First-principles data

HISS+SOC gives the (010) SnPtO4 surface [Cmmm] (6.6 Å thick film) a calculated E_g (direct) of 2.141 eV. DFT-HSE06 predicts that the (11-20) surface of Hf2CN4 [P-3m1] (3.5 Å film) has a calculated E_g (direct) of 2.678 eV. DFT-HSE06 gives the (010) Ta2SnO6 surface [C2/m] (7.7 Å thick film) a calculated E_g (direct) of 3.680 eV. When bulk AlP (zincblende, F-43m) is measured, the smallest direct gap is 3.62 eV (298 K). WC gives the (001) AlP surface [P4_2/mnm] (3.9 Å thick film) a calculated E_g (direct) of 2.492 eV.